Crystal	Space group	System	Method	Remark	Result
fourth transition state in the aqueous cleavage of the Si-N bond of Si(NH2)2F-NHSiH3 (a cluster model of silicon nitride) by water (helped by NH3)	-	3 further explicit waters, etchant at 1 mol/L, associative path; at this point: H transfer	B3LYP-D4/C-PCM	-	Si–N(leaving group) distance 1.844 Å; imag. freq. (abs. value) 885 cm⁻¹
the gas-phase dissociation AlH(SiH3) → AlH + SiH3	-	-	PBE0-D3(BJ)//ωB97X-D3(BJ)	not checked against measurements	dissociation energy at 0 K 1.68 eV
interstitial H near the interface of amorphous HfO2 on amorphous Al2O3	-	1.9 Å into the amorphous Al2O3 from interface 2, bonded to 1 O at charge +1, bonded to 2 Hf at charge -1, Fermi level at the VBM of amorphous HfO2, against H2 molecules	HISS	one site in one model; not checked against measurements	defect formation energy in charge state +1 -3.34 eV
dissociation of aqueous [Sb(C2O4)(OH)(H2O)] into H⁺ and [Sb(C2O4)(OH)2]⁻	-	ligand, in any protonation state: oxalate	r²SCAN-D4/SMD//B3LYP-D4 with 12 explicit outer waters	the same calculation in ωB97M-V/SMD missed its lab check; the method's mean absolute error on like measurements is 2.6 log units	negative base-10 logarithm of the acid dissociation constant at 25 °C 1.9
conversion of surface-bound N(CH3)2 and NH3 into surface-bound HN(CH3)2 and NH2 on W(110)	-	-	harmonic transition-state theory on r²SCAN+rVV10//rev-vdW-DF2	the same calculation in rev-vdW-DF2 missed its lab check on barriers	200 °C forward rate constant per site at unit coverages, log10(k/s⁻¹) 4.3; 300 °C forward rate constant per site at unit coverages, log10(k/s⁻¹) 5.7; 400 °C forward rate constant per site at unit coverages, log10(k/s⁻¹) 6.6; log10 of the backward rate constant in site⁻¹ s⁻¹ at 300 °C and unit coverages 5.6
otherwise H-covered Si(110)	-	band of the rock of SiH3 bonded to Si (mixed with the motion of the slab's own bonds; 2 modes per cell) at the reacting site after the step SiH3Cl(g) → SiH3* + Cl* (at two bonded surface atoms (bare Si and bare Si)), 1.3 nm² cell	rev-vdW-DF2	the product may have lower forms	intensity-weighted ⟨ν̃_harm⟩ 516 cm⁻¹
Ta(HBr)(NH2)* dissociation into Ta(NH2)* + HBr* on the nitrogen-terminated (10-11) surface of ε-TaN	-	-	RPBE//rev-vdW-DF2	-	activation energy from the adsorbed reactant 0.43 eV
InGaZnO4	P2/m	(F_O + N_O) complex, cations ordered, energetically most favourable configuration at each charge	DFT-HSE06	the supercell may bias an open shell's anisotropy; not checked against measurements	formation energy relative to the unstrained crystal at -1.5% hydrostatic volume strain, charge +1, Fermi energy at the valence band edge 110 meV; formation energy relative to the unstrained crystal at +1.5% hydrostatic volume strain, charge +1, Fermi energy at the valence band edge -113 meV; strain-induced shift in formation energy under -2% in-plane biaxial strain on (001), q = +1, EF = E_VBM -94 meV; strain-induced shift in formation energy under +2% in-plane biaxial strain on (001), q = +1, EF = E_VBM 108 meV; change in defect formation energy at -1% strain under uniaxial stress along [100], charge state +1, Fermi level at the VBM -11 meV; change in defect formation energy at +1% strain under uniaxial stress along [100], charge state +1, Fermi level at the VBM 12 meV
Ti(CH2)Cl3 adsorbed on Al-terminated γ-TiAl(110)	-	-	rev-vdW-DF2	-	minimum Ti(ads)-Ti(surf) bond distance 2.70 Å; shortest Ti–Al bond length between adsorbate and surface 2.77 Å; shortest C–Al bond length between adsorbate and surface 1.99 Å; shortest C–Ti bond length between adsorbate and surface 2.63 Å; shortest Cl–Al bond length between adsorbate and surface 2.30 Å; d_Ti–C of the adsorbed species 2.38 Å
PH3(ad) → PH2(ad) + H(ad) on β-Mo2N(001) (Mo/N-terminated)	-	-	optB88-vdW//rev-vdW-DF2	not checked against measurements	energy change of the surface reaction, each species adsorbed on its own -0.83 eV
acid ionization of [Ga(NH3)2(H2O)4]³⁺ in water to H⁺ and the conjugate base [Ga(NH3)2(OH)(H2O)3]²⁺	-	-	DLPNO-CCSD(T)/CBS//B3LYP-D4 plus ωB97M-V/SMD solvation with no outer waters and a literature proton hydration energy	the same calculation in ωB97M-V/SMD missed its lab check; the method's mean absolute error on like measurements is 4.4 log units	negative base-10 logarithm of the acid dissociation constant at 25 °C -2.1
amorphous SiO2 with 4.1 OH per 100 Å² of surface	-	reaction O-[C6H15Si]* + MoO2Cl2 → O-MoOCl2(O[C6H15Si])* at a full inhibitor layer of butyl(dimethylamino)dimethylsilane (bound by SiMe2(nBu)(NMe2) + H* → SiC6H15* + C2H7N; 2.1 per nm²), less one molecule per cell,, simulation cell cross-section 1.45 nm²	HSE06-D3(BJ)//r²SCAN+rVV10	not checked against measurements; an unconfirmed saddle; one patch of a glass that a learned potential made; the slab has a lower form	TS energy relative to separated reactants 0.79 eV; activation barrier relative to the adsorbed state 1.58 eV
Cl on S's site in free-standing monolayer MoSSe (Janus 2H)	-	-	r²SCAN+rVV10	not checked against measurements	ΔHf of the neutral defect from Cl2 gas and α-S 0.92 eV
isolated slab with 6 metal-atom layers built from bulk non-polar Pbcn Hf0.5Zr0.5O2 in the (100) orientation	-	indices for lattice parameters 4.9, 5.7 and 5.2 Å, cation planes alternately Hf and Zr, ε_biaxial = +3%, pristine surfaces	r²SCAN on r²SCAN+rVV10 geometries	not checked against measurements	surface energy per unit area (mean of both faces, relative to the equally strained crystal) 1.76 J m-2; energy relative to the unstrained bulk monoclinic (P21/c) phase 707.1 meV per cation; energy of the equally strained parent crystal relative to the unstrained bulk monoclinic (P21/c) phase 130.6 meV per cation; unsigned vacuum potential jump ΔV_vac between opposite faces 0.00 eV
a-Al2O3 functionalized with OH at 7.2 groups/nm²	-	Si atom (bonded to 2 H, and to O of the surface) of intact adsorbed SiH2, surface coverage 0.90 nm⁻²	HSE06 ΔSCF on r²SCAN+rVV10 geometries	not checked against measurements; one small patch, and a learned potential made the glass; the surface is metastable, as it has a lower form; at best metastable, as a reacted form is lower; a bond of the surface opens	ΔBE(Si 2p3/2) vs. gas-phase SiH2 (reference Si bonded to 2 H) -3.14 eV
two-Si-backed N dangling-bond trap near the Si3N4-on-Si(001) interface	-	within non-crystalline Si3N4, 4.1 Å from interface no. 2	DFT-r2SCAN	one site in one model; shallow levels aren't counted	equilibrium charge state for any Fermi level position in the Si gap -1 e